DFT results

According to r²SCAN, Co2Ga10HTi2 (#107) has a calculated band gap of 0.00 eV.
At the r²SCAN level, the (11-26) surface of Fe6Ga (R-3m) shows a surface energy of 2.41 J/m².
According to GGA-PBEsol, HgHfO3 (Pnma) has a net magnetic moment of 0.00 μB per atom.
According to r²SCAN, Rh2HfSn (I4/mmm) has a formation energy of -0.81 eV per atom.